Computed values

orthorhombic Cu3 Pd3 Zn2 (Pmmm) by DFT-r2SCAN => interband ε2 (0.5 eV) 34, interband ε2 (0.75 eV) 18, interband ε2 (1 eV) 27, interband ε2 (1.25 eV) 34, interband ε2 (1.5 eV) 24, interband ε2 (2 eV) 16
LaNiIn4 (Pmma) by DFT-r2SCAN => interband ε2 (3 eV) 19, interband ε2 (5 eV) 5.9
Y3Pt5 (Cmmm) by DFT-r2SCAN => interband ε2 (0.5 eV) 55, interband ε2 (0.75 eV) 46, interband ε2 (1 eV) 38, interband ε2 (1.25 eV) 31, interband ε2 (1.5 eV) 28, interband ε2 (2 eV) 18
orthorhombic Rh1 Zr2 (Pnma) by DFT-r2SCAN => interband ε2 (3 eV) 16, interband ε2 (5 eV) 11